Calculated properties

[rev-vdW-DF2] hydroxylated monoclinic HfO2(-111), with 2.3 terminal OH and 2.3 bridging OH per nm², band of the bend of CH bonded to two C (mixed with the C-C stretch of CH bonded to two C; skeletal bend at C bonded to two C and N; the 2nd highest in wavenumber of 9 such; one mode per cell) at the reacting site after the step OH* + aniline → NHPh* + H2O, 1.3 nm² cell (remark: not checked against measurements; the product may have lower forms): out-of-plane IR intensity per cell = 0.9 km/mol
[PBEsol] Si(100)-(2×1), with one NH2 and one H on each dimer, and every NH2 on the same side of the row, band of the antisymmetric N-H stretch of NH2 bonded to Hf and Si (one mode per cell) at the reacting site after the step N-H* + HfCl4 → N-HfCl3* + HCl, 1.2 nm² cell (remark: not checked against measurements; the product may have lower forms; rough, from few k-points): I_IR per cell (in-plane, x + y) = 52 km/mol
[rev-vdW-DF2] β-Si3N4(0001) surface terminated with 6.0 NH2 and 6.0 NH per nm², band of the wag of NH2 bonded to Hf and Si (the lower in wavenumber of 2 such; one mode per cell) at the reacting site after the step N-HfCl3* + NH3 → N-HfCl2(NH2)* + HCl (earlier: HfCl4 binds at N-H and loses Cl as HCl), 1.5 nm² cell (remark: not checked against measurements; the product may have lower forms): out-of-plane IR intensity per cell = 47 km/mol
[r2SCAN+rVV10] otherwise H-passivated (110) surface of Ge, band of the bend of GeH bonded to three Ge (the lower in wavenumber of 2 such; one mode per cell) at the reacting site after the step GeH3* → GeH* + H2(g) (at two bonded surface atoms (Ge-GeH3 and Ge-H)), 1.4 nm² cell (remark: not checked against measurements; this method's intensities are noisy on Si and Ge, and weak ones by twofold or more; the product may have lower forms): out-of-plane IR intensity per cell = 2.2 km/mol